First-principles data

r²SCAN gives cubic MnSi2 (Fm-3m) a magnetic moment per atom of 0.71 μ_B/atom.